Simulation summary

Formula  Space group  Case  Theory  Result
CaFe2Ag3Al6  No. 191  -  DFT (PBE)  V/N 17 Å3/atom
CoNi3B2  No. 42  uniaxial strain ∥ [001]: -3%  DFT (PBE)  V/N 9 Å3/atom
MnZnNi4O8  No. 216  -  PBE+U  highest spin magnetic moment among all atomic sites 4.070 Bohr magnetons
SICl  R-3  -  PBE0@PBE  calculated smallest valence-to-conduction band gap at the same k-point 2.803 eV